* NaSbTe2 in P4mm: PET-OMat-S (machine-learned potential) (remark: without LO-TO splitting) highest-frequency Γ mode without LO–TO splitting 176 cm^-1
* SnIn2ZnN4 in I-4: PET-OMAD-S (machine-learned potential) (remark: without LO-TO splitting) highest-frequency Γ mode without LO–TO splitting 604 cm^-1
* InY3N in Pm-3m, ε_biax = +1.5% in the (001) plane: DFT-r2SCAN (remark: without LO-TO splitting) highest-frequency Γ mode without LO–TO splitting 416 cm^-1
* SrHfNiAs2 in I-4m2: DFT-r2SCAN (remark: without LO-TO splitting) highest-frequency Γ mode without LO–TO splitting 242 cm^-1
* Zr2SSe2Te in Cm, -1.5% strain applied along the [010] axis: rVV10 (remark: without LO-TO splitting) highest-frequency Γ mode without LO–TO splitting 288 cm^-1
* Y2GaScInN5 in Cm: DFT-r2SCAN (remark: without LO-TO splitting) highest-frequency Γ mode without LO–TO splitting 630 cm^-1
* Ta3NbCo4Ge4 in P-43m, +0.5% uniaxial strain along [110]: DFT-HSE06 (remark: without LO-TO splitting) highest-frequency Γ mode without LO–TO splitting 324 cm^-1
* Sn2PbMgTe4 in P2/m, ε_biax = +4.5% in the (001) plane: PET-MAD-S 1.6 (machine-learned potential) (remark: without LO-TO splitting) highest-frequency Γ mode without LO–TO splitting 153 cm^-1
* ordered Mg0.2Hg0.8Se in I-4: DFT-PBEsol (remark: without LO-TO splitting) highest-frequency Γ mode without LO–TO splitting 267 cm^-1
* NaGaGe in P63/mmc: DFT-PBEsol (remark: without LO-TO splitting) highest-frequency Γ mode without LO–TO splitting 283 cm^-1
* NaZnP in P63/mmc: DFT-r2SCAN (remark: without LO-TO splitting) highest-frequency Γ mode without LO–TO splitting 345 cm^-1
* indium monotelluride in R-3m: r2SCAN+D3(BJ) (remark: without LO-TO splitting) highest-frequency Γ mode without LO–TO splitting 206 cm^-1
* NiPt2Mo in P4/mmm: MACE-MPA-0 (machine-learned potential) (remark: without LO-TO splitting) highest-frequency Γ mode without LO–TO splitting 184 cm^-1
* Hg5CdSe2Te4 in Cm, pressurized to 3 GPa: Stillinger-Weber (force field) (remark: without LO-TO splitting) highest-frequency Γ mode without LO–TO splitting 240 cm^-1
* CuCo2Al3 in P4/mmm, on the lattice of AgCo2Al3: DFT-PBEsol (remark: without LO-TO splitting) highest-frequency Γ mode without LO–TO splitting 329 cm^-1
* Ti2WTaSi4 in Pmm2: DFT-PBEsol (remark: without LO-TO splitting) highest-frequency Γ mode without LO–TO splitting 423 cm^-1